DFT results

formula, system, theory, remark, result
reaction Al(CH3CH(CH2)CH3)3* → Al(CH3CH(CH2)CH3)2* + CH3CH(CH2)CH3* on Al/Ni-terminated NiAl(110) precovered with 1.8 acac per nm², "1.64 nm² cell, acac: acetylacetonate", harmonic transition-state theory on RPBE//rev-vdW-DF2, "may be too fast, as any rise to the separated fragments isn't counted; the reactant is unbound in this method, so this means little", base-10 logarithm of the forward reaction rate constant in s⁻¹ at 200 °C 11.3; base-10 logarithm of the forward reaction rate constant in s⁻¹ at 300 °C 11.6; base-10 logarithm of the forward reaction rate constant in s⁻¹ at 400 °C 11.8
the reaction AlH(N(CH3)2)2* → AlH(N(CH3)2)* + N(CH3)2* on Al-terminated D023-ZrAl3(110), -, harmonic transition-state theory on optB88-vdW//rev-vdW-DF2, the same calculation in rev-vdW-DF2 missed its lab check on barriers, "base-10 logarithm of the forward reaction rate constant in s⁻¹ at 200 °C 4.8; base-10 logarithm of the forward reaction rate constant in s⁻¹ at 300 °C 6.4; base-10 logarithm of the forward reaction rate constant in s⁻¹ at 400 °C 7.5; log₁₀(k_−1/s⁻¹), reverse step, per site with θ = 1 for each reacting adsorbate, T = 300 °C 4.9; base-10 logarithm of the reactive sticking coefficient at 300 °C 0.0"